First-principles data

Formula; Space group; Method; Result; measured
β-Li3PO4; Pmn21; r2SCAN+rVV10; "crystal density 2.54 g/cm^3; energy relative to competing phases -155 meV per atom; cohesive energy E_c 5.09 eV atom⁻¹"; density 2.46 g/cm³ (lithiophosphate, measured specific gravity)
ScZr5N4; C2/m; r2SCAN meta-GGA; "crystal density 6.38 g/cm^3; energy relative to competing phases 66 meV per atom; cohesive energy E_c 6.77 eV atom⁻¹; DOS at the Fermi level 0.39 per eV per atom"; -
monoclinic CsSO₃F; P2₁/c; r2SCAN+rVV10; "crystal density 3.60 g/cm^3; energy relative to competing phases -116 meV per atom; cohesive energy E_c 4.22 eV atom⁻¹"; -
orthorhombic Nb₄Cr₂Si₅; Ibam; DFT (PBEsol); "crystal density 6.63 g/cm^3; energy relative to competing phases 32 meV per atom; DOS at the Fermi level 0.80 per eV per atom"; density 6.41 g/cm³ (Si5V6 type, X-ray density, X-ray diffraction)